Relaxed structures from a DFT study of Ag on Mo's site in free-standing monolayer 2H-MoTe2

They can include metastable forms and reference structures, such as a clean host or a free molecule. Learned potentials proposed many of the starting structures, and made any amorphous part.

A slab (AgMo35Te72, charge -2, net moment 3 μB), relaxed in HSE06:
108
Lattice="21.0747 0 0 -10.5374 18.2512 0 0 0 20" pbc="T T F"
Te -1.755 5.158 8.148
Te 5.163 17.181 8.149
Te 7.037 2.018 8.222
Te 10.543 2.027 8.211
Te 14.049 2.015 8.216
Te 1.751 5.144 8.153
Te 5.261 5.078 8.222
Te 8.781 5.07 8.219
Te 12.302 5.069 8.222
Te 15.824 5.074 8.227
Te -3.516 8.138 8.208
Te 0 8.136 8.226
Te 3.515 8.127 8.21
Te 7.028 8.116 8.214
Te 10.54 8.118 8.218
Te 14.051 8.117 8.211
Te -5.253 11.148 8.207
Te 5.253 11.141 8.209
Te -1.748 11.156 8.202
Te 1.747 11.153 8.204
Te 8.777 11.165 8.217
Te 12.298 11.168 8.224
Te -6.959 14.165 8.185
Te -3.481 14.176 8.219
Te 0 14.18 8.204
Te 3.476 14.169 8.213
Te 6.954 14.159 8.185
Te 10.541 14.238 8.249
Te -8.605 17.193 8.216
Te -5.156 17.192 8.15
Te -1.724 17.223 8.204
Te 1.734 17.223 8.21
Te 8.576 17.158 8.165
Te 3.514 2.018 8.253
Te 17.581 2.005 8.268
Te -0.007 2.092 8.302
Mo 8.795 3.036 10
Mo 12.293 3.031 10
Mo 15.783 3.041 10
Mo 5.296 3.054 10
Mo 1.812 3.238 10
Mo -1.796 3.26 10
Mo -3.484 6.132 10
Mo -0.004 6.103 10
Mo 3.491 6.116 10
Mo 7.024 6.096 10
Mo 10.54 6.087 10
Mo 14.058 6.099 10
Mo -5.272 9.134 10
Mo 1.766 9.147 10
Mo 5.269 9.126 10
Mo 8.78 9.134 10
Mo 12.301 9.13 10
Mo -1.766 9.154 10
Mo -3.492 12.149 10
Mo 3.492 12.147 10
Mo -6.985 12.166 10
Mo -0.002 12.163 10
Mo 6.991 12.15 10
Mo 10.531 12.175 10
Mo -8.66 15.144 10
Mo 8.654 15.123 10
Mo -5.227 15.199 10
Mo -1.729 15.2 10
Mo 1.731 15.193 10
Mo 5.212 15.188 10
Ag 10.484 17.949 10
Mo -6.788 18.18 10
Mo -3.463 18.213 10
Mo 0.002 18.248 10
Mo 3.476 18.219 10
Mo 6.797 18.152 10
Te 3.514 2.018 11.747
Te 17.581 2.005 11.732
Te -0.007 2.092 11.698
Te 7.037 2.017 11.778
Te 10.543 2.027 11.789
Te 14.049 2.015 11.784
Te 1.751 5.144 11.847
Te 5.261 5.078 11.778
Te 8.781 5.07 11.78
Te 12.302 5.069 11.778
Te 15.824 5.074 11.773
Te -3.516 8.138 11.791
Te 0 8.136 11.774
Te 3.515 8.127 11.79
Te 7.028 8.116 11.787
Te 10.54 8.118 11.782
Te 14.051 8.117 11.789
Te -5.253 11.148 11.792
Te 5.253 11.141 11.791
Te -1.748 11.156 11.798
Te 1.747 11.153 11.796
Te 8.777 11.165 11.784
Te 12.298 11.168 11.776
Te -6.959 14.165 11.815
Te -3.481 14.176 11.781
Te 0 14.18 11.796
Te 3.476 14.169 11.787
Te 6.954 14.159 11.815
Te 10.542 14.238 11.751
Te -8.605 17.193 11.784
Te -5.156 17.192 11.85
Te -1.724 17.223 11.796
Te 1.734 17.223 11.79
Te 8.576 17.158 11.836
Te -1.755 5.158 11.852
Te 5.163 17.181 11.851

A slab (AgMo35Te72, charge -1, net moment 2 μB), relaxed in HSE06:
108
Lattice="21.0747 0 0 -10.5374 18.2512 0 0 0 20" pbc="T T F"
Te -1.754 5.187 8.127
Te 1.751 5.174 8.149
Te -5.181 17.182 8.14
Te 5.164 17.181 8.132
Te 7.029 2.018 8.222
Te 10.538 2.033 8.205
Te 14.051 2.022 8.216
Te 5.254 5.082 8.224
Te 8.775 5.069 8.219
Te 12.299 5.069 8.223
Te 15.821 5.08 8.22
Te -3.517 8.139 8.213
Te 3.516 8.141 8.206
Te 7.024 8.113 8.209
Te 10.537 8.114 8.22
Te 14.05 8.111 8.206
Te 0.002 8.154 8.223
Te -5.253 11.143 8.21
Te 5.253 11.143 8.21
Te -1.747 11.163 8.2
Te 1.747 11.164 8.203
Te 8.772 11.154 8.219
Te 12.305 11.154 8.221
Te 6.941 14.149 8.169
Te -6.941 14.151 8.153
Te -3.48 14.179 8.222
Te -0.001 14.19 8.201
Te 3.477 14.176 8.217
Te -8.636 17.178 8.248
Te -1.736 17.234 8.21
Te 1.734 17.236 8.218
Te 8.609 17.168 8.225
Te 3.504 2.028 8.255
Te 17.598 2.016 8.285
Te 10.534 14.198 8.254
Te -0.003 2.128 8.36
Mo 10.533 0.014 10
Mo 8.791 3.034 10
Mo 12.29 3.028 10.001
Mo 5.29 3.052 10
Mo 15.783 3.056 10.001
Mo -1.783 3.318 10
Mo 1.815 3.274 9.999
Mo -3.485 6.12 10
Mo -0.012 6.12 10
Mo 3.485 6.136 10
Mo 7.019 6.097 10
Mo 10.535 6.083 10
Mo 14.061 6.097 10.001
Mo 5.271 9.127 10
Mo 8.77 9.125 10
Mo 12.306 9.121 10
Mo 15.797 9.127 10
Mo -1.763 9.161 10
Mo 1.769 9.158 10
Mo -3.493 12.148 10
Mo 10.538 12.143 10.001
Mo -6.986 12.169 10
Mo -0.002 12.174 10
Mo 3.495 12.153 10
Mo 6.989 12.163 10.001
Mo -8.617 15.066 10.001
Mo 8.631 15.092 10.001
Mo -5.24 15.196 10
Mo -1.727 15.208 10
Mo 1.73 15.201 10
Mo 5.223 15.202 10.001
Ag 10.511 17.727 10.003
Mo 6.79 18.14 10.001
Mo -6.793 18.182 10
Mo -3.496 18.215 10
Mo 3.503 18.227 10.001
Te -0.003 2.125 11.636
Te 3.503 2.029 11.744
Te 17.599 2.016 11.716
Te 10.534 14.198 11.748
Te 7.028 2.018 11.778
Te 10.538 2.033 11.796
Te 14.051 2.022 11.785
Te 5.254 5.082 11.775
Te 8.775 5.069 11.782
Te 12.299 5.069 11.778
Te 15.821 5.08 11.781
Te -3.516 8.139 11.788
Te 3.516 8.14 11.794
Te 7.024 8.112 11.792
Te 10.537 8.114 11.781
Te 14.05 8.111 11.795
Te 0.002 8.153 11.777
Te -5.253 11.143 11.79
Te 5.253 11.142 11.791
Te -1.747 11.163 11.8
Te 1.747 11.163 11.797
Te 8.772 11.153 11.782
Te 12.306 11.154 11.779
Te 6.94 14.148 11.833
Te -6.941 14.151 11.848
Te -3.48 14.179 11.778
Te -0.001 14.19 11.8
Te 3.476 14.176 11.784
Te -8.633 17.177 11.755
Te -1.737 17.234 11.79
Te 1.734 17.236 11.783
Te 8.607 17.167 11.779
Te -1.753 5.187 11.873
Te 1.751 5.174 11.85
Te -5.182 17.182 11.86
Te 5.163 17.181 11.87

A slab (AgMo35Te72, charge +2, net moment 3 μB), relaxed in rev-vdW-DF2:
108
Lattice="21.2289 0 0 -10.6145 18.3848 0 0 0 20" pbc="T T F"
Te -7.007 14.249 8.119
Te 7.005 14.247 8.119
Te -5.233 17.336 8.116
Te 5.232 17.336 8.117
Te 8.621 17.3 8.149
Te 3.563 2.074 8.175
Te 7.088 2.052 8.191
Te 10.615 2.055 8.169
Te 14.141 2.052 8.192
Te 17.668 2.073 8.175
Te -1.768 5.127 8.159
Te 1.768 5.128 8.158
Te 5.311 5.124 8.195
Te 8.847 5.114 8.184
Te 12.382 5.114 8.184
Te 15.918 5.124 8.195
Te -3.541 8.167 8.188
Te 0 8.154 8.218
Te 3.541 8.167 8.188
Te 7.081 8.169 8.172
Te 10.614 8.172 8.181
Te 14.148 8.169 8.172
Te -5.299 11.216 8.181
Te -1.763 11.224 8.178
Te 1.762 11.224 8.178
Te 5.298 11.215 8.18
Te 8.841 11.228 8.171
Te 12.388 11.228 8.17
Te -3.515 14.286 8.189
Te -0.001 14.288 8.172
Te 3.513 14.285 8.188
Te 10.614 14.308 8.166
Te -8.624 17.304 8.151
Te -1.753 17.368 8.182
Te 1.752 17.368 8.182
Te 0.002 2.011 8.394
Ag 10.611 17.883 9.886
Mo 3.738 0.043 9.984
Mo 10.614 0.025 9.993
Mo 17.494 0.041 9.984
Mo 5.316 3.077 10.003
Mo 8.86 3.066 9.996
Mo 12.369 3.067 9.996
Mo 15.914 3.077 10.002
Mo 1.881 3.178 10.032
Mo 19.351 3.177 10.032
Mo -3.519 6.128 10.007
Mo 0 6.075 10.019
Mo 3.518 6.129 10.006
Mo 7.082 6.144 9.999
Mo 10.615 6.133 9.995
Mo 14.147 6.144 9.999
Mo -1.783 9.195 10.003
Mo 1.783 9.195 10.002
Mo 5.321 9.18 9.997
Mo 8.839 9.196 9.99
Mo 12.39 9.197 9.99
Mo 15.907 9.179 9.997
Mo -3.532 12.238 9.992
Mo 3.531 12.238 9.992
Mo -7.071 12.263 9.983
Mo -0.001 12.252 9.996
Mo 7.069 12.262 9.983
Mo 10.614 12.257 9.97
Mo 8.734 15.25 9.95
Mo -8.736 15.251 9.951
Mo -5.311 15.327 9.98
Mo -1.75 15.322 9.992
Mo 1.749 15.322 9.992
Mo 5.31 15.326 9.98
Mo -3.542 18.371 9.992
Mo 3.54 18.371 9.992
Te 10.614 14.329 11.744
Te -8.705 17.344 11.732
Te 8.7 17.34 11.735
Te 7.094 2.045 11.802
Te 14.135 2.045 11.801
Te 3.582 2.051 11.837
Te 10.615 2.052 11.821
Te 17.648 2.05 11.837
Te 0.002 2.159 11.779
Te 5.317 5.124 11.811
Te 8.85 5.113 11.809
Te 12.379 5.113 11.81
Te 15.912 5.124 11.811
Te -3.548 8.177 11.816
Te 0 8.169 11.798
Te 3.547 8.177 11.816
Te 7.087 8.177 11.819
Te 10.614 8.179 11.802
Te 14.141 8.177 11.819
Te -5.31 11.228 11.801
Te -1.767 11.233 11.816
Te 1.766 11.233 11.816
Te 5.308 11.227 11.801
Te 8.851 11.242 11.793
Te 12.377 11.242 11.793
Te -7.036 14.277 11.825
Te -3.526 14.291 11.787
Te -0.001 14.293 11.814
Te 3.524 14.291 11.787
Te 7.034 14.275 11.825
Te 5.241 17.329 11.849
Te -1.756 17.367 11.803
Te 1.755 17.366 11.803
Te -1.78 5.149 11.883
Te 1.78 5.15 11.884
Te -5.242 17.33 11.851

A slab (AgMo35Te72, charge +1, net moment 4 μB), relaxed in rev-vdW-DF2:
108
Lattice="21.2289 0 0 -10.6145 18.3848 0 0 0 20" pbc="T T F"
Te -1.774 5.187 8.135
Te -7.009 14.255 8.134
Te 7.023 14.264 8.129
Te 5.25 17.334 8.13
Te 3.541 2.045 8.206
Te 7.084 2.044 8.193
Te 10.615 2.048 8.181
Te 14.146 2.037 8.195
Te 17.684 2.045 8.201
Te -0.029 2.208 8.209
Te 5.312 5.112 8.192
Te 8.848 5.108 8.192
Te 12.384 5.107 8.192
Te 15.919 5.114 8.194
Te 1.774 5.172 8.152
Te -3.546 8.183 8.191
Te 0.002 8.194 8.2
Te 3.546 8.181 8.19
Te 7.081 8.169 8.181
Te 10.615 8.171 8.192
Te 14.148 8.168 8.179
Te -5.301 11.222 8.191
Te -1.763 11.239 8.182
Te 1.767 11.239 8.182
Te 5.302 11.224 8.186
Te 8.837 11.232 8.195
Te 12.388 11.229 8.194
Te -3.518 14.289 8.2
Te 0.003 14.295 8.182
Te 3.53 14.294 8.208
Te 10.613 14.293 8.201
Te -8.718 17.256 8.21
Te -5.249 17.335 8.152
Te -1.757 17.365 8.19
Te 1.757 17.364 8.187
Te 8.765 17.316 8.302
Mo 10.615 0.014 10.001
Ag 0.387 0.224 10.002
Mo 5.317 3.07 10.001
Mo 8.853 3.061 10.001
Mo 12.376 3.059 10.001
Mo 15.911 3.071 10.001
Mo -1.848 3.232 10.001
Mo 1.812 3.196 10.001
Mo -3.523 6.137 10.001
Mo -0.005 6.132 10.001
Mo 3.532 6.138 10.001
Mo 7.077 6.136 10.001
Mo 10.616 6.129 10.001
Mo 14.153 6.138 10.001
Mo -1.778 9.209 10.001
Mo 1.78 9.208 10.001
Mo 5.32 9.186 10.001
Mo 8.837 9.188 10.001
Mo 12.393 9.188 10.001
Mo 15.908 9.184 10.001
Mo -3.528 12.241 10.001
Mo 3.534 12.238 10.001
Mo 10.615 12.243 10
Mo -7.061 12.265 10.001
Mo 0.001 12.257 10.001
Mo 7.053 12.268 10
Mo -8.739 15.168 10.001
Mo 8.739 15.163 10
Mo -5.307 15.315 10.001
Mo -1.75 15.322 10.001
Mo 1.751 15.326 10.001
Mo 5.328 15.333 10
Mo -6.941 18.357 10.001
Mo -3.533 18.374 10.001
Mo 3.537 18.359 10
Mo 6.888 18.372 10
Te 8.766 17.317 11.697
Te 3.541 2.045 11.797
Te 7.084 2.044 11.81
Te 10.615 2.048 11.82
Te 14.146 2.037 11.806
Te 17.684 2.044 11.8
Te -0.029 2.209 11.794
Te 5.313 5.113 11.81
Te 8.848 5.108 11.81
Te 12.384 5.106 11.81
Te 15.919 5.113 11.808
Te -3.546 8.183 11.811
Te 0.002 8.194 11.802
Te 3.546 8.181 11.812
Te 7.081 8.169 11.82
Te 10.614 8.172 11.81
Te 14.148 8.168 11.823
Te -5.301 11.222 11.811
Te -1.763 11.239 11.82
Te 1.767 11.24 11.82
Te 5.302 11.224 11.815
Te 8.837 11.232 11.806
Te 12.388 11.229 11.808
Te -3.517 14.289 11.802
Te 0.003 14.295 11.82
Te 3.53 14.295 11.793
Te 10.612 14.293 11.799
Te -8.717 17.255 11.794
Te -1.757 17.365 11.812
Te 1.757 17.364 11.815
Te -1.774 5.187 11.867
Te 1.774 5.172 11.851
Te -7.009 14.255 11.868
Te 7.023 14.264 11.871
Te -5.249 17.335 11.851
Te 5.251 17.334 11.87

A slab (AgMo35Te72, net moment 5 μB), relaxed in rev-vdW-DF2:
108
Lattice="21.2289 0 0 -10.6145 18.3848 0 0 0 20" pbc="T T F"
Te 3.534 2.041 8.205
Te 7.081 2.041 8.192
Te 10.615 2.045 8.186
Te 14.149 2.041 8.194
Te 17.696 2.038 8.207
Te 0.004 2.181 8.199
Te 5.307 5.112 8.193
Te 8.845 5.107 8.192
Te 12.384 5.107 8.192
Te 15.922 5.11 8.195
Te -1.775 5.163 8.157
Te 1.776 5.168 8.153
Te -3.542 8.182 8.187
Te 0 8.188 8.199
Te 3.543 8.183 8.188
Te 7.079 8.171 8.187
Te 10.614 8.172 8.192
Te 14.15 8.17 8.186
Te -5.299 11.225 8.186
Te -1.765 11.237 8.184
Te 1.765 11.237 8.185
Te 5.299 11.225 8.189
Te 8.842 11.233 8.195
Te 12.386 11.234 8.194
Te -7.03 14.266 8.157
Te -3.522 14.29 8.197
Te 0.001 14.294 8.185
Te 3.522 14.289 8.199
Te 7.027 14.263 8.162
Te 10.613 14.306 8.206
Te -8.72 17.297 8.194
Te -5.25 17.339 8.151
Te 5.25 17.338 8.161
Te 8.712 17.288 8.186
Te -1.755 17.361 8.186
Te 1.757 17.36 8.188
Mo 10.615 0.006 10
Mo 5.315 3.068 9.999
Mo 8.851 3.061 9.999
Mo 12.379 3.061 10.001
Mo 15.915 3.066 10.002
Mo -1.816 3.187 10.002
Mo 1.819 3.197 10.001
Mo -3.532 6.148 10.001
Mo 0.002 6.134 10.001
Mo 3.532 6.148 10
Mo 7.076 6.134 10
Mo 10.615 6.128 10
Mo 14.153 6.134 10
Mo -1.777 9.205 10.001
Mo 1.777 9.205 10.001
Mo 5.312 9.189 10.001
Mo 8.841 9.19 10.001
Mo 12.389 9.19 10
Mo 15.917 9.189 10
Mo -3.531 12.243 10
Mo 3.53 12.243 10.003
Mo 7.057 12.248 10.003
Mo -7.056 12.251 10
Mo 0 12.256 10.001
Mo 10.614 12.251 10.002
Mo -8.763 15.221 10.001
Mo 8.761 15.221 10.004
Mo -5.3 15.319 9.999
Mo -1.754 15.32 10
Mo 1.754 15.319 10.002
Mo 5.296 15.315 10.004
Mo -6.937 18.361 9.999
Mo -3.523 18.37 9.998
Mo 3.521 18.372 10.003
Mo 6.946 18.361 10.004
Ag 10.593 18.363 10.002
Te 3.534 2.04 11.794
Te 7.08 2.041 11.806
Te 10.614 2.045 11.814
Te 14.148 2.042 11.809
Te 17.695 2.039 11.799
Te 0.005 2.182 11.806
Te 5.308 5.111 11.807
Te 8.845 5.106 11.808
Te 12.384 5.107 11.809
Te 15.922 5.111 11.808
Te -1.775 5.165 11.846
Te 1.777 5.168 11.849
Te -3.543 8.183 11.814
Te -0.001 8.188 11.803
Te 3.543 8.183 11.814
Te 7.079 8.169 11.815
Te 10.615 8.171 11.809
Te 14.151 8.17 11.814
Te -5.299 11.226 11.813
Te -1.766 11.237 11.817
Te 1.764 11.237 11.818
Te 5.298 11.224 11.816
Te 8.843 11.232 11.81
Te 12.388 11.233 11.807
Te -7.028 14.266 11.843
Te -3.523 14.29 11.802
Te -0.002 14.294 11.817
Te 3.52 14.289 11.807
Te 7.027 14.262 11.845
Te 10.615 14.306 11.798
Te -8.718 17.298 11.809
Te -5.249 17.339 11.846
Te 5.249 17.339 11.847
Te 8.714 17.289 11.822
Te -1.757 17.361 11.813
Te 1.755 17.361 11.815

A slab (AgMo35Te72, charge -1, net moment 4 μB), relaxed in rev-vdW-DF2:
108
Lattice="21.2289 0 0 -10.6145 18.3848 0 0 0 20" pbc="T T F"
Te -1.757 5.146 8.126
Te 5.19 17.316 8.134
Te 8.61 17.29 8.145
Te 7.105 2.048 8.203
Te 10.625 2.048 8.19
Te 14.155 2.037 8.191
Te 17.72 2.018 8.238
Te 3.599 2.072 8.169
Te 1.78 5.127 8.166
Te 5.317 5.133 8.204
Te 8.857 5.12 8.19
Te 12.396 5.112 8.199
Te 15.937 5.105 8.198
Te -3.539 8.172 8.196
Te 0.005 8.167 8.208
Te 3.538 8.182 8.178
Te 7.083 8.187 8.193
Te 10.62 8.186 8.196
Te 14.154 8.178 8.187
Te -5.304 11.236 8.192
Te -1.771 11.23 8.182
Te 1.753 11.229 8.185
Te 5.287 11.224 8.188
Te 8.844 11.256 8.194
Te 12.382 11.256 8.198
Te -7.043 14.295 8.168
Te -3.527 14.295 8.202
Te -0.012 14.285 8.185
Te 3.496 14.274 8.192
Te 7.002 14.261 8.17
Te 10.609 14.355 8.226
Te -8.663 17.37 8.175
Te -5.236 17.357 8.16
Te -1.749 17.357 8.178
Te 1.739 17.353 8.191
Te 0.033 2.036 8.303
Mo 10.607 0.001 10.001
Mo 3.729 0.069 10.002
Mo 1.909 3.144 9.999
Mo 5.335 3.083 10.001
Mo 8.873 3.08 10.001
Mo 12.393 3.059 10.001
Mo 15.913 3.063 10.001
Mo -1.777 3.222 10
Mo -3.503 6.126 10
Mo -0.011 6.101 10
Mo 10.622 6.14 10.001
Mo 14.168 6.143 10.001
Mo 3.524 6.169 10
Mo 7.097 6.15 10.001
Mo -1.774 9.202 10.001
Mo 1.783 9.2 10.001
Mo 5.3 9.192 10.001
Mo 8.848 9.214 10.002
Mo 12.394 9.205 10.002
Mo 15.916 9.194 10.001
Mo -3.529 12.245 10.001
Mo -0.012 12.248 10.001
Mo 3.515 12.239 10.002
Mo 7.044 12.243 10.002
Mo -7.061 12.269 10.002
Mo 10.611 12.278 10.002
Mo -8.752 15.309 10.003
Mo -5.299 15.327 10.002
Mo -1.753 15.324 10.001
Mo 1.74 15.306 10.001
Mo 5.25 15.31 10.002
Mo 8.72 15.26 10.003
Ag 10.544 17.909 10.004
Mo 6.858 18.303 10.002
Mo -3.491 18.361 10.001
Mo 3.504 18.365 10.001
Te 0.033 2.036 11.696
Te 7.105 2.048 11.799
Te 10.625 2.048 11.812
Te 14.155 2.038 11.811
Te 17.721 2.019 11.764
Te 3.598 2.074 11.832
Te 1.779 5.126 11.834
Te 5.317 5.133 11.798
Te 8.857 5.12 11.812
Te 12.396 5.112 11.803
Te 15.937 5.105 11.804
Te -3.538 8.172 11.806
Te 0.005 8.167 11.792
Te 3.538 8.182 11.823
Te 7.083 8.186 11.81
Te 10.62 8.186 11.807
Te 14.155 8.178 11.816
Te -5.303 11.236 11.811
Te -1.771 11.229 11.82
Te 1.753 11.228 11.817
Te 5.287 11.223 11.815
Te 8.844 11.255 11.81
Te 12.382 11.256 11.806
Te -7.043 14.295 11.837
Te -3.526 14.295 11.801
Te -0.012 14.285 11.818
Te 3.496 14.274 11.811
Te 7.001 14.26 11.835
Te 10.609 14.354 11.779
Te -8.662 17.369 11.83
Te -5.236 17.357 11.842
Te -1.749 17.357 11.824
Te 1.739 17.353 11.812
Te -1.756 5.145 11.874
Te 5.189 17.316 11.87
Te 8.609 17.289 11.86

A slab (AgMo35Te72, charge -2, net moment 3 μB), relaxed in r2SCAN+rVV10:
108
Lattice="21.2375 0 0 -10.6187 18.3922 0 0 0 20" pbc="T T F"
Te -1.77 5.184 8.143
Te 5.206 17.322 8.146
Te 3.542 2.04 8.231
Te 7.089 2.034 8.215
Te 10.622 2.043 8.206
Te 14.157 2.033 8.21
Te 5.3 5.115 8.216
Te 8.848 5.11 8.211
Te 12.396 5.11 8.214
Te 15.945 5.113 8.221
Te 1.762 5.165 8.155
Te -3.541 8.197 8.201
Te 0 8.19 8.221
Te 3.54 8.186 8.202
Te 7.081 8.18 8.207
Te 10.62 8.183 8.212
Te 14.159 8.181 8.206
Te -5.294 11.236 8.201
Te -1.762 11.241 8.196
Te 1.761 11.237 8.199
Te 5.296 11.231 8.203
Te 8.847 11.255 8.21
Te 12.392 11.259 8.217
Te -7.019 14.28 8.176
Te -3.512 14.289 8.213
Te -0.001 14.289 8.198
Te 3.506 14.281 8.208
Te 7.017 14.277 8.183
Te 10.619 14.355 8.238
Te -8.68 17.336 8.209
Te -5.21 17.334 8.154
Te 8.64 17.304 8.158
Te -1.741 17.356 8.196
Te 1.746 17.356 8.203
Te 17.715 2.025 8.252
Te -0.013 2.083 8.307
Mo 5.327 3.071 10
Mo 8.86 3.063 10
Mo 12.387 3.058 10
Mo 15.912 3.063 10
Mo 1.836 3.228 9.999
Mo -1.816 3.266 10
Mo -0.009 6.134 10
Mo 7.079 6.142 10
Mo 10.62 6.135 10
Mo 14.164 6.145 10
Mo -3.507 6.174 10
Mo 3.513 6.16 10
Mo -5.31 9.204 10
Mo -1.779 9.22 10.001
Mo 1.78 9.214 10.001
Mo 5.308 9.197 10
Mo 8.847 9.207 10
Mo 12.395 9.205 10
Mo -3.521 12.245 10.001
Mo 3.521 12.243 10.001
Mo -7.041 12.263 10
Mo -0.002 12.256 10.001
Mo 7.051 12.252 10
Mo 10.613 12.279 10
Mo -8.733 15.263 9.999
Mo -5.276 15.319 10
Mo -1.744 15.319 10.001
Mo 1.745 15.312 10.001
Mo 5.26 15.314 10
Mo 8.736 15.259 9.999
Ag 10.561 18.048 9.995
Mo 6.856 18.315 9.999
Mo -6.862 18.353 9.999
Mo -3.491 18.354 10
Mo -0.001 18.387 10.001
Mo 3.504 18.36 10
Te 17.715 2.025 11.747
Te -0.012 2.084 11.692
Te 3.542 2.039 11.768
Te 7.089 2.034 11.785
Te 10.622 2.043 11.795
Te 14.157 2.033 11.791
Te 5.3 5.115 11.784
Te 8.847 5.11 11.789
Te 12.396 5.11 11.787
Te 15.945 5.113 11.78
Te 1.762 5.164 11.845
Te -3.541 8.196 11.799
Te 0 8.19 11.779
Te 3.54 8.186 11.799
Te 7.081 8.18 11.794
Te 10.621 8.183 11.789
Te 14.159 8.181 11.795
Te -5.295 11.236 11.799
Te -1.762 11.241 11.805
Te 1.761 11.237 11.803
Te 5.296 11.231 11.798
Te 8.848 11.255 11.79
Te 12.392 11.259 11.783
Te -7.02 14.281 11.823
Te -3.513 14.289 11.788
Te -0.001 14.29 11.804
Te 3.507 14.282 11.793
Te 7.018 14.278 11.817
Te 10.619 14.356 11.761
Te -8.682 17.337 11.788
Te -5.211 17.334 11.846
Te 8.642 17.306 11.839
Te -1.741 17.356 11.805
Te 1.747 17.356 11.798
Te -1.77 5.183 11.857
Te 5.207 17.322 11.853

A slab (AgMo35Te72, charge -2, net moment 1 μB), relaxed in rev-vdW-DF2:
108
Lattice="21.2289 0 0 -10.6145 18.3848 0 0 0 20" pbc="T T F"
Te 8.679 17.262 7.986
Te -1.753 5.179 8.139
Te -1.769 11.236 8.148
Te 1.753 11.229 8.146
Te 5.284 11.218 8.133
Te 8.835 11.241 8.15
Te -7.012 14.278 8.141
Te -0.014 14.288 8.145
Te 3.509 14.282 8.135
Te 7.023 14.254 8.064
Te 5.241 17.336 8.061
Te 1.743 17.351 8.134
Te 7.049 2.035 8.215
Te 10.605 2.041 8.162
Te 14.157 2.029 8.15
Te 17.733 2.055 8.17
Te 1.757 5.114 8.201
Te 5.287 5.086 8.215
Te 8.834 5.099 8.178
Te 12.389 5.104 8.159
Te 15.94 5.113 8.164
Te -3.537 8.184 8.16
Te 0.003 8.177 8.192
Te 3.532 8.167 8.17
Te 7.07 8.161 8.162
Te 10.616 8.173 8.158
Te 14.155 8.17 8.15
Te -5.296 11.23 8.158
Te 12.399 11.242 8.163
Te -3.534 14.3 8.192
Te 10.646 14.317 8.159
Te -5.31 17.35 8.198
Te -1.776 17.36 8.17
Te 3.496 2.019 8.326
Te -0.046 2.051 8.391
Te -8.875 17.322 8.388
Mo 15.925 3.06 9.948
Mo 3.522 12.24 9.947
Mo 7.027 12.25 9.943
Mo 10.613 12.257 9.947
Mo 8.749 15.22 9.883
Mo 1.747 15.313 9.947
Mo 5.298 15.316 9.908
Mo 3.511 18.343 9.943
Mo 6.942 18.333 9.883
Mo 8.852 3.056 9.988
Mo 12.385 3.055 9.959
Mo -1.843 3.26 10.019
Mo -0.006 6.146 10.02
Mo 7.074 6.136 9.988
Mo 10.618 6.128 9.967
Mo 14.161 6.134 9.962
Mo -3.513 6.153 9.973
Mo 3.52 6.163 10.007
Mo -1.778 9.218 9.974
Mo 1.776 9.216 9.978
Mo 5.303 9.2 9.966
Mo 8.84 9.194 9.958
Mo 12.394 9.191 9.962
Mo 15.918 9.191 9.965
Mo -3.522 12.236 9.974
Mo -7.043 12.263 9.972
Mo -0.007 12.253 9.963
Mo -8.729 15.157 10.015
Mo -5.298 15.31 10.017
Mo -1.747 15.315 9.977
Mo -3.52 18.351 10.007
Mo 0.003 18.377 9.966
Mo 5.313 3.067 10.05
Mo 1.8 3.225 10.122
Mo -6.927 18.33 10.12
Ag 0.632 0.37 10.352
Te 8.921 17.404 11.497
Te 14.164 2.019 11.749
Te 17.694 1.982 11.728
Te 8.831 11.252 11.748
Te 3.54 14.299 11.733
Te 10.564 14.32 11.734
Te 7.105 2.029 11.814
Te 10.634 2.034 11.779
Te 5.311 5.137 11.815
Te 8.855 5.111 11.783
Te 12.394 5.1 11.765
Te 15.929 5.093 11.764
Te -3.547 8.19 11.779
Te -0.004 8.22 11.788
Te 3.546 8.214 11.796
Te 7.08 8.19 11.778
Te 10.615 8.18 11.765
Te 14.15 8.168 11.775
Te -5.297 11.219 11.779
Te -1.76 11.241 11.791
Te 5.293 11.245 11.77
Te 12.377 11.243 11.762
Te 1.769 11.255 11.78
Te -3.502 14.273 11.786
Te 0.016 14.289 11.779
Te 7.04 14.297 11.753
Te -1.73 17.348 11.795
Te 1.771 17.346 11.769
Te 5.286 17.33 11.757
Te 3.557 2.053 11.877
Te -1.788 5.204 11.878
Te 1.783 5.24 11.896
Te -7.01 14.237 11.871
Te -5.191 17.31 11.895
Te -0.046 2.373 12.014
Te -8.593 17.159 12.005
